diamond cubic Si (space group Fd-3m), N on Si's site next to a vacancy of Si, charge 0, spin 1/2, about Cs symmetry, nucleus: Si with 4 Si at 2.35 to 2.37 Å, 3.82 Å from the atom with the most spin, mean of 2 alike
functional: PBEsol on HSE06 geometries
remark: the isotropic part lacks core polarization
isotropic ²⁹Si hyperfine coupling a: -26.2 MHz
axial ²⁹Si hyperfine coupling b (A∥ = a + 2b): -4.11 MHz